HSE06 run on CsNbO8P2 (C2/m) finished: calculated largest spacing between adjacent energy levels near the Fermi level = 4.329 eV, calculated HOMO-LUMO gap = 4.329 eV
AM05 run on (11-20)-oriented CuPt3 surface (R-3m), 6.8 Å thick layer finished: vacuum work function = 4.80 eV